| compound | symmetry | functional | mass that the first step takes up as Mg [%] |
|---|---|---|---|
| Zr-Zn-Tl compound Zr6ZnTl | P4/mmm | r²SCAN | 5.9 |
| calcium lanthanum sulfide (CaLa5S8) | I-4 | r²SCAN | 4.9 |
| MgZrGa2 | P4/mmm | r²SCAN | 2.4 |
| Na-Sr-Ni compound Na2Sr6Ni | Fm-3m | r²SCAN | 1.9 |
| SnSbTe3 | P21/m | r²SCAN | 1.0 |